Task: estimate the r2SCAN+rVV10 result for the band of the bend of OH bonded to Si (one mode per cell) at the reacting site before the step O-HfCl(OH)2* + H2O → O-Hf(OH)3* + HCl (earlier: HfCl4 binds at O-H and loses Cl as HCl, then H2O replaces the grafted group's Cl with OH, releasing HCl (twice)) on α-cristobalite SiO$_2$(101) with a single-silanol density of 4.9 nm⁻² (cell area 1.6 nm²).
Answer: share of the named motion in the band 77 %